{"compound": "Li2Al2W3TeO16", "space_group": "P1, no. 1", "method": "r²SCAN", "theoretical energy band gap [eV]": 3.28}
{"compound": "K3TaNb2O9", "space_group": "P-3", "method": "HSE06", "magnetic moment per atom [μB/atom]": 0.00}
{"compound": "Mn2SnO6", "space_group": "P-31m", "method": "r2SCAN+rVV10", "largest site-resolved magnetic moment [μ_B]": 2.43, "saturation magnetization [T]": 0.00, "energy by which FM order is favored over the best competing order [meV per magnetic atom]": -5}
{"compound": "Pd5In2Ge", "space_group": "Pbam, no. 55", "method": "r²SCAN", "mean atomic volume [Å³ per atom]": 16.2}